Calculated properties

compound  case  method  remark  inter-sample standard deviation of the defect formation energy at its most stable site, charge +1 [eV]  standard deviation σ over samples of the formation energy E_f(q = -1) at each sample's most stable site, with q = -1 limited to hydride geometries [eV]
interstitial H in amorphous In-Ga-Zn-O with an In:Ga:Zn atomic ratio of 2:1:2  Fermi level at the conduction band minimum, against ½H2  HSE06 (relaxed in HSE06)  a learned potential made the glass; not checked against measurements  0.14  0.16
interstitial H in amorphous InGaZnO4  Fermi level at the conduction band minimum, against ½H2  DFT (r2SCAN)  a learned potential made the glass; not checked against measurements  0.08  0.13
interstitial H in amorphous In-Ga-Zn-O with an In:Ga:Zn atomic ratio of 2:2:1  Fermi level at the conduction band minimum, against ½H2  HISS  a learned potential made the glass; not checked against measurements  0.20  0.30
H_i in a-In-Zn-O (In:Zn = 5:1)  Fermi level at the conduction band minimum, against ½H2  HSE06 (relaxed in HSE06)  a learned potential made the glass; not checked against measurements  0.06  0.12